wurtzite AlN [P63mc], B on Al's site next to Mg on Al's site, charge 0, spin 1/2, about Cs symmetry, nucleus: N with 1 B at 1.47 Å, 2 Al at 1.90 to 1.91 Å and 1 Mg at 2.12 Å, 3.26 Å from the atom with the most spin by DD-PBE0 on HSE06 geometries (remark: the sign means little, as η is near 1) → ¹⁴N quadrupole coupling constant e²qQ/h 1.01 MHz
N diffusion along the Σ5 (001) twist grain boundary in fcc Cu by RPBE (remark: the same calculation in r2SCAN missed its lab check; may depend on the cell's width) → Em(N_i) along [310] 0.42 eV, Em(N_i) along [-130] 0.43 eV